First-principles data

Within SevenNet-0 (machine-learned potential), trigonal TaVN2 [P3m1, trigonal] is found to have a C11 of 188.5 GPa, a C12 of 262.1 GPa, a C13 of 183.5 GPa, a C33 of 503.2 GPa and a C44 of 18.44 GPa.

Within PET-OMat-S (machine-learned potential), tetragonal RbCuAlN2 [P-4m2, tetragonal] is found to have a C11 of 132.0 GPa, a C12 of 28.93 GPa, a C13 of 24.74 GPa, a C33 of 87.93 GPa and a C44 of -6.03 GPa.

tetragonal PbVO4 [I41/amd, tetragonal] was studied in PET-OMat-S (machine-learned potential), where its C11 equals 138.2 GPa, its C12 equals 31.38 GPa, its C13 equals 62.65 GPa, its C33 equals 182.0 GPa and its C44 equals -389.5 GPa.

Within SevenNet-l3i5+D3(BJ) (machine-learned potential), Ge5HfN8 [I-4] is found to have a C11 of 153.3 GPa, a C12 of 237.7 GPa, a C13 of 142.1 GPa, a C33 of 188.6 GPa and a C44 of 91.83 GPa.

Within PET-OMAD-S (machine-learned potential), hexagonal NaCdC12 [P6/mmm, hexagonal] is found to have a C11 of 584.0 GPa, a C12 of 105.7 GPa, a C13 of -10.13 GPa, a C33 of 97.07 GPa and a C44 of -6.72 GPa.

Within SevenNet-0 (machine-learned potential), cubic Li2CuAs [Fm-3m, cubic] (remark: doubtful: the cell is unstable against strain in DFT) is found to have a C11 of 19.05 GPa, a C12 of 57.74 GPa and a C44 of 49.51 GPa.

Within MACE-MPA-0 (machine-learned potential), trigonal Au3Ag2Cu2Al2 [P3m1, trigonal] is found to have a C11 of 170.9 GPa, a C12 of 103.6 GPa, a C13 of 88.39 GPa, a C33 of 164.7 GPa and a C44 of 7.39 GPa.

Within PET-OMat-S (machine-learned potential), tetragonal AsGa2AlN4 [P-42m, tetragonal] is found to have a C11 of 197.4 GPa, a C12 of 114.9 GPa, a C13 of 113.0 GPa, a C33 of 187.1 GPa and a C44 of -130.7 GPa.

trigonal In2AlN2Sb [P3m1, trigonal] was studied in GGA-PBEsol (remark: doubtful: the cell is unstable against strain in DFT), where its C11 equals 154.2 GPa, its C12 equals 81.89 GPa, its C13 equals 21.29 GPa, its C33 equals 82.20 GPa and its C44 equals -49.12 GPa.

face-centered cubic Ta was studied in PET-OMat-S (machine-learned potential) (remark: doubtful: the cell is unstable against strain in DFT), where its C11 equals 46.33 GPa, its C12 equals 212.9 GPa and its C44 equals 25.04 GPa.

tetragonal W2CoCu [P4/mmm, tetragonal] was studied in SevenNet-0 (machine-learned potential), where its C11 equals 407.7 GPa, its C12 equals 158.2 GPa, its C13 equals 193.7 GPa, its C33 equals 564.2 GPa and its C44 equals 83.28 GPa.

Within PET-OMat-S (machine-learned potential), cubic ordered Mg0.5Zn0.5Ni [Fm-3m, cubic] (keeping the MgNi2Sn lattice) is found to have a C11 of 53.50 GPa, a C12 of 57.91 GPa and a C44 of 47.91 GPa.